Simulation summary

With r2SCAN, from the optical spectrum, we obtain for Be₁₂SiB₆ [Cm] a conduction-electron plasma energy of 4.91 eV.